Simulation summary

compound	system	method	remark	result
gaseous RuH(C6H6)(CH3)	-	ωB97X-D3(BJ)	-	dipole moment μ 3.14 D
amorphous 1:3:6 indium-gallium-zinc oxide	O atom (bonded to 4 Zn; 2.90 Å from the defect) at an O vacancy holding one H (charge +1; as H on metal; the missing O was bonded to 1 Ga and 2 Zn; nearest metals Zn at 1.8 Å, Ga at 1.8 Å, Ga at 2.8 Å, Zn at 2.9 Å and Zn at 3.4 Å)	HSE06 on r²SCAN geometries	such values missed their lab check; a learned potential made the glass; the sign means little, as η is near 1	¹⁷O quadrupole coupling C_Q (eQV_zz/h) -2.85 MHz